| formula | symmetry | theory | remark | highest Γ-point phonon frequency [1/cm] |
|---|---|---|---|---|
| HfScN2 | P4/nmm | PET-MAD-S 1.6 (machine-learned potential) | without LO-TO splitting | 529 |